Computed values

ωB97M-V/C-PCM//B3LYP-D4 gives the aqueous cleavage of the Si-Si bond of SiF3-Si(OH)3 (a cluster model of silicon) by OH⁻ (3 further explicit waters, etchant at 1 mol/L, associative path) (remark: this method missed its lab check) a free energy of the pre-reaction complex with respect to the isolated reactants at 25 °C of -40.4 kJ mol⁻¹, a first transition-state Gibbs energy referenced to infinitely separated reactants (silicon–oxygen bond formation and 2 hydrogen transfers, 25 °C) of -16.7 kJ mol⁻¹, a G_rel of the intermediate (adduct, 25 °C, separated reactants as reference) of -83.7 kJ mol⁻¹, a ΔG‡ measured from the separated reactants at 25 °C (TS2: Si–Si scission and H transfer) of 2.5 kJ mol⁻¹ and a product-complex free energy at 25 °C, referenced to the free reactants of -220.9 kJ mol⁻¹.

ωB97M-V/C-PCM//B3LYP-D4 gives the aqueous oxidation of the Si-Si bond of SiH(OSiH3)2-SiH3 (a cluster model of silicon's native oxide) by H2O2 with F⁻ (extra explicit H2O: 3, etchant: 1 M and preassociated, oxidation: multistep) (remark: this method missed its lab check) a free energy of the pre-reaction complex with respect to the isolated reactants at 25 °C of 38.4 kJ mol⁻¹, a Gibbs energy of activation for TS1 measured from the separated reactants (Si-O formation and H transfer, 25 °C) of 40.1 kJ mol⁻¹, a G_rel of the intermediate (adduct, 25 °C, separated reactants as reference) of 36.8 kJ mol⁻¹, a ΔG(isolated reactants → TS2) at 25 °C (Si-O forms while Si-Si and O-O break in TS2) of 70.1 kJ mol⁻¹ and a product-complex free energy at 25 °C, referenced to the free reactants of -511.4 kJ mol⁻¹.